DFT results

formula, space group, system, theory, result
Nd5As4O12Cl3, "P2/c, monoclinic", -, r2SCAN, elastic modulus c46 -4.1 GPa
Zr12In3Bi, Pmmm, -, r2SCAN, net μ_spin (SOC) 2.30 μB per formula unit
KMnAsCl6, "P312, trigonal", -, r2SCAN + SOC, MAE/V 0.013 MJ/m³; magnetocrystalline anisotropy energy 0.020 meV per magnetic atom
La7CoPt4, "Cm, monoclinic", -, r2SCAN, elastic modulus c11 83.5 GPa; elastic modulus c12 49.3 GPa; elastic modulus c13 38.6 GPa; elastic modulus c22 88.6 GPa; elastic modulus c23 39.8 GPa; elastic modulus c33 72.3 GPa
TaRu7, "P-6m2, hexagonal", Mössbauer hyperfine parameters of 99Ru, r2SCAN, mean isomer shift δ with respect to metallic ruthenium 0.02 mm/s
Li2FeRh3O8, "R-3m, rhombohedral", -, r2SCAN+U, Fermi-level density of states 0.46 per eV per atom
NaCaAs, "Pnma, orthorhombic", -, r2SCAN, shortest Na–As bond length 2.91 angstrom; shortest Ca–As bond length 3.06 angstrom
CuInHfS3, "Cmcm, orthorhombic", -, HSE06, computed band-gap energy 1.47 eV